First-principles data

| compound | symmetry | system | theory | remark | result |
|---|---|---|---|---|---|
| clean TiN(100) | - | reaction AlMe3 → C3H8Al* + H* (by C-H scission, with the H going to the surface's N; AlMe3 = trimethylaluminium), slab cell with a surface area of 1.16 nm² | r²SCAN+rVV10 | not checked against measurements; the product is barely a minimum | reaction energy before product desorption, relative to the separated reactants -0.67 eV |
| surface obtained from bare amorphous HfO2 by removing 7.5 O per nm² and filling the vacated sites with S | - | reaction O(surface) + 1/2 S2(g) → S(surface) + 1/2 O2(g), A = 1.20 nm² per surface cell | rev-vdW-DF2//r²SCAN+rVV10 | not checked against measurements; a rebuilt layer, which a real surface needn't reach; one patch of a glass that a learned potential made; the slab may be too thin | average reaction energy from zero to this coverage 2.05 eV |
| rutile O2Sn | - | Sr substituting for Sn | r2SCAN | - | strontium Bader net charge at a total defect charge of 0 1.58 e; strontium Bader net charge at a total defect charge of -2 1.60 e |
| β-Si3N4(0001) with surface densities of 6.0 nm⁻² for NH2 and 6.0 nm⁻² for NH | - | gain peak (mostly the antisymmetric deformation of CH3 bonded to C) in the infrared difference spectrum (after less before, reacting groups only, field normal to the surface, 20 cm-1 line width) of the step N-H* + Hf(MeCp)2Me(OMe) → N-Hf(MeCp)2(OMe)* + CH4, A_cell = 1.5 nm² | r²SCAN+rVV10 | such values missed their lab check in r2SCAN+rVV10; the product may have lower forms | band position (harmonic approximation) 1491 cm-1 |
| clean NiSi(010) surface (indexed in Pnma with b as the shortest axis) | - | S atom (in C2H5S; bonded to C, and to 2 Si of the surface) of reacted EtSH (split into C2H5S (on Si) and H (on Si)), areal coverage of 0.89 per square nanometer | r²SCAN+rVV10 | the thin slab distorts; the surface is metastable, as it has a lower form; other products may be lower | bonded S–C distance 1.83 Å; minimum S–Si bond distance to the substrate 2.30 Å; longest S–Si bond length to the surface 2.32 Å; z coordinate relative to the highest non-hydrogen atom of the slab without adsorbate 1.6 Å |
| La3PbC | Pm-3m | r2SCAN structure | PBEsol | - | ⟨v_F⟩ 4.07 ×10⁵ m/s |
| amorphous-phase InGaZnO4 | - | O atom (bonded to 1 In, 2 Ga and 1 Zn; to 1 In, 1 Ga and 1 Zn without the defect; 3.83 Å from the defect) at interstitial H (charge -1; as a hydroxyl; nearest metals Ga at 2.4 Å, Zn at 2.7 Å, In at 2.7 Å, Ga at 2.9 Å and Ga at 3.0 Å) | LAK on r²SCAN geometries | such values missed their lab check; a learned potential made the glass; metals trap two of the electrons, and in HSE06 such forms are almost never as stable as charge +1; includes a lasting rearrangement of the glass; the sign means little, as η is near 1 | C_Q(¹⁷O) -1.59 MHz |
| Ir(111), with a quarter layer of O in fcc hollows (2×2) | - | O atom (bonded to C) of intact adsorbed COS, coverage 0.98 per nm² | PBEsol ΔSCF on r²SCAN+rVV10 geometries | not checked against measurements; at best metastable, as a reacted form is lower | O 1s binding energy shift relative to O bonded to C in gas-phase COS (work function of the adsorbate-free surface added) -4.37 eV |
| amorphous SiO2 film surface with an areal OH density of 4.1/nm² | - | reaction O-H* + HfCp(NMe2)3 → O-Hf(C5H5)(NMe2)2* + HNMe2 (HfCp(NMe2)3 = (cyclopentadienyl)tris(dimethylamido)hafnium) at a full inhibitor layer of acetic acid (bound by AcOH + OH* → C2H3O2* + H2O; 3.4 per nm²), slab cell with a surface area of 1.45 nm² | ωB97M-V//r²SCAN+rVV10 | not checked against measurements; one patch of a glass that a learned potential made; the slab has a lower form | reaction energy before product desorption, relative to the separated reactants -0.56 eV; overall energy change of reaction from isolated reactants to isolated products -0.59 eV |
| Ti on the Al site at the Σ3 (112)[1-10] symmetric tilt grain boundary of CsCl-type RuAl | - | 1.15 solutes per nm² of boundary | LAK + Landauer transport | the same calculation in r2SCAN missed its lab check on pure metals' clean boundaries; may not be converged | RA_doped − RA_clean 0.010 fΩ m²; specific resistance 0.707 fΩ m²; mean electron reflectivity 49.1 %; G/A (Landauer) 0.6941 ×10¹⁵ S/m² |
| pristine Cu(111) | - | dichlorobis(cyclopentadienyl)hafnium adsorbed on a full inhibitor layer of acetic acid (bound by AcOH → C2H3O2* + ½ H2; 6.7 per nm²), less one molecule per cell,, slab cell with a surface area of 1.48 nm² | rev-vdW-DF2//r²SCAN+rVV10 | not checked against measurements; the inhibitors move aside, over an unknown barrier | molecular E_ads, negative for exothermic adsorption -0.46 eV |
| wurtzite GaN | P63mc | interstitial N, net spin 1 μB at charge 0 and 0 μB at charge -1 | HSE06 | such values missed their lab check | FWHM at 0 K of the luminescence from hole capture by a centre of charge -1 0.47 eV |
| an isolated pair of neutral Co and Se atoms | - | lowest electronic state found, head-on collision, by centre-of-mass energy | scalar-relativistic ωB97M-V | not checked against measurements | internuclear separation at closest approach for E = 1000 eV 0.563 Å; internuclear separation at closest approach for E = 3000 eV 0.3926 Å |
| rock salt Al0.75Sc0.25N with Gd on 4.17% of the cation sites | - | stress-free, one quasi-random Al34Sc12Gd2N48 cell | LDA | the same calculation in r2SCAN+rVV10 missed its lab check | energy referenced to the wurtzite polymorph 112.6 meV per formula unit |
| Si | - | substitutional Nb impurity, net charge +1, off-centre Nb in the optimised geometry | r2SCAN | - | on-site force constant of Nb along the softest direction 6.6 eV/Å²; intermediate principal on-site spring constant k_mid of niobium 17.4 eV/Å²; Nb self-force constant along the stiffest principal axis 17.4 eV/Å² |
| gas-phase reaction Al(CH3CH(CH2)CH3)F2 → Al(CH3CH(CH2)CH3)F + F | - | - | RPBE//PBE0-D3(BJ) | not checked against measurements | 298 K enthalpy of reaction 621.4 kJ mol⁻¹ |
| gas-phase dissociation TiCl(OMe)3⁻ → TiCl(OMe)2⁻ + OCH3 | - | - | ωB97M-V//ωB97X-D3(BJ) | not checked against measurements; a ground state's spin is unsure | dissociation energy at 0 K 4.30 eV |
| electron-impact fragmentation of HfF2(OH) gas into the positive ion HfF2⁺ and the negative ion OH⁻ | - | - | B2GP-PLYP-D3(BJ)//ωB97X-D3(BJ) | not checked against measurements | thermochemical threshold at 0 K 11.51 eV |
| reaction of the OH⁻ anion with Ga(OH)2(H2O)–AsH2 (model compound for GaAs) that cleaves the Ga–As linkage in water | - | 4 additional explicit water molecules, 1 M etchant, hydrolysis | ωB97M-V/SMD//B3LYP-D4 | this method missed its lab check; no saddle was found, so a constrained structure stands in for it; includes the metal's uptake of water; the metal may hold too few waters | Gibbs energy at 25 °C of transition state 1 (Ga–O formation with Ga–As scission) with respect to the infinitely separated reactants 32.1 kJ mol⁻¹ |
| atomic H adlayer on Si-terminated CoSi2(111) | - | lateral cell area: 1.12 nm² | optB88-vdW//rev-vdW-DF2 | not checked against measurements | mean reaction energy per adsorbate for forming the adlayer from H2(g), at 0.9 nm⁻² -0.31 eV; mean reaction energy per adsorbate for forming the adlayer from H2(g), at 2.7 nm⁻² -0.34 eV; mean reaction energy per adsorbate for forming the adlayer from H2(g), at 5.4 nm⁻² -0.28 eV; mean reaction energy per adsorbate for forming the adlayer from H2(g), at 10.8 nm⁻² -0.25 eV; mean reaction energy per adsorbate for forming the adlayer from H2(g), at 13.5 nm⁻² -0.26 eV; mean reaction energy per adsorbate for forming the adlayer from H2(g), at 16.1 nm⁻² -0.18 eV |
| InGaZnO4 (R3m) with Ce on 25% of the Ga sites (3.1×10²¹ cm⁻³) | - | crystal with Ga and Zn in separate layers, periodic array of neutral dopants, at the undoped r2SCAN lattice, no spin-orbit coupling | TASK on r²SCAN geometries | the same calculation in HSE06 missed its lab check; dopant states pin the Fermi level, so the carrier count is an estimate | theoretical change in E_g with doping (host-like valence edge to host-like conduction edge) 0.029 eV |
| free-standing monolayer PdS2 (pentagonal) | - | - | r²SCAN+rVV10 + spin-orbit coupling | such values missed their lab check | energy of the top of the valence band, referenced to the vacuum level -5.75 eV |
| bulk solid phase of CdF2 | Fm-3m | etch reaction CdF2(s) + CH3COOH(g) → CdF(CH3COO)(g) + HF(g) | ωB97M-V//r²SCAN+rVV10 | only r2SCAN+rVV10 has a lab check's verdict | net reaction energy per atom removed 2.85 eV |
| reaction Co(iPr-amd)2* → Co(CH3CH(CH3)NC(CH3)NC(CH3)CH3)(iPr-amd)* + H* on Co/Si-terminated CoSi(100) | - | iPr-amd: N,N'-diisopropylacetamidinate | rev-vdW-DF2 | this method missed its lab check; close to its periodic image, so may depend on the cell's size | intrinsic activation energy of the surface step, from the adsorbed reactant 0.78 eV |
| a-In–Ga–Zn–O with cation ratio In:Ga:Zn = 2:1:1 | - | O atom (bonded to 2 In and 1 Ga; to 3 In and 1 Ga without the defect; 3.40 Å from the defect) at an O vacancy holding two H (charge +2; as one H on metal and a hydroxyl; the missing O was bonded to 2 Ga and 1 Zn; nearest metals Ga at 1.8 Å, Ga at 1.9 Å, Zn at 2.1 Å, Ga at 2.5 Å and Ga at 3.7 Å) | r2SCAN | such values missed their lab check; a learned potential made the glass | C_Q(¹⁷O) -4.15 MHz; quadrupolar asymmetry parameter η_Q 0.72 |
| SiF2 adsorbed on the Si-terminated Mo3Si(110) surface | - | - | RPBE//rev-vdW-DF2 | the same calculation in rev-vdW-DF2 missed its lab check | adsorption energy E_ads (negative = bound) -1.55 eV; formation energy E_f with respect to gaseous HF, SiH4 and H2 -2.44 eV |
| an adlayer of MeCp on Pt(111) | - | 1.29 nm² cell | rev-vdW-DF2 | - | eΦ at an adsorbate coverage of 0.8 per nm² 4.82 eV; average QTAIM (Bader) charge per adsorbate at 0.8 nm⁻² 0.15 e; eΦ at an adsorbate coverage of 1.6 per nm² 4.21 eV; average QTAIM (Bader) charge per adsorbate at 1.6 nm⁻² 0.06 e; eΦ at an adsorbate coverage of 2.3 per nm² 3.81 eV; average QTAIM (Bader) charge per adsorbate at 2.3 nm⁻² -0.03 e |
| the gas-phase dissociative ionization e⁻ + AlMe(OSiH3) → AlMe⁺ + SiH3O + 2 e⁻ | - | - | r²SCAN-D4//ωB97X-D3(BJ) | not checked against measurements | thermochemical threshold at 0 K 11.95 eV |
| the 180° domain wall on (10-10) in wurtzite Al0.833Mg0.111Ta0.056N | - | the zigzag inversion boundary IDB*, one random arrangement of 216 sites | r²SCAN+rVV10 | not checked against measurements | domain wall formation energy per unit area 228 mJ/m²; average barrier to domain-wall displacement by one step with the wall constrained to stay planar 374 mJ/m² |
| HfSiO4 | I41/amd | B on Si's site, charge 0, spin 1/2, about Cs symmetry, nucleus: O with 1 B at 1.63 Å and 2 Hf at 2.30 to 2.37 Å, with the most spin | HSE06 | - | spin-up minus spin-down p occupation in the atom's PAW sphere 0.685 electrons |
| reaction Hacac* → acac* + H* on Ru/Si-terminated CsCl-type RuSi(110) | - | Hacac: acetylacetone (enol), acac: acetylacetonate | harmonic transition-state theory on RPBE//rev-vdW-DF2 | the reactant is unbound in this method, so this means little | log10(k_f/s⁻¹) at 200 °C 10.5; log10(k_f/s⁻¹) at 300 °C 11.2; log10(k_f/s⁻¹) at 400 °C 11.8 |
| the gas-phase dissociation AlMe2(SiMe3)⁺ → AlMe(SiMe3)⁺ + CH3 | - | - | ωB97M-V//ωB97X-D3(BJ) | not checked against measurements | dissociation energy at 0 K 1.51 eV |